Computed values

We ran DFT-r2SCAN on cobalt-site cadmium (Cd_Co) in B2 cobalt monosilicide (site fraction 1/16) and found that its density of electronic states g(E) within roughly 0.4 eV on either side of the Fermi level is 0.510 states/eV per atom, its degree of spin polarisation around E_F is -55.26 %, its total magnetic moment per cell is 12.09 Bohr magnetons and its largest local spin magnetic moment μ_spin is 0.949 Bohr magnetons.